Computed values

Compound; System; Method; Remark; Stable charge across the gap of Si [e]
O_i in the interfacial region of SiO2 on Si(111); 0.6 Å into the Si from interface 1, bonded to 2 Si at charge 0, bonded to 2 Si at charge -2; TASK; "one site in one model; shallow levels aren't counted"; 0.00
O_i in the interfacial region of HfSiO4 on Si(001); 7.1 Å into the amorphous HfSiO4 from interface 2, the lower (001) face of Si against HfSiO4, bonded to 1 Hf + 1 O at charge 0, bonded to 1 Hf + 1 Si at charge -2; TASK; "one site in one model; shallow levels aren't counted"; -2
V_Si near the Si3N4/Si(111) interface; d = 1.7 Å into Si from interface 1, 4 bonded Si neighbours; r2SCAN; "one site in one model; shallow levels aren't counted; the defect moves or rebonds away from this site"; 0.00
interstitial O near the interfaces of Hf0.5Zr0.5O2 on an interfacial SiO2 layer on Si(001); 1.5 Å into the amorphous SiO2 from interface 2, the first interface of SiO2 with Hf0.5Zr0.5O2, bonded to 1 O + 1 Si at charge 0, bonded to 2 Si at charge -2; r2SCAN; "one site in one model; shallow levels aren't counted"; -2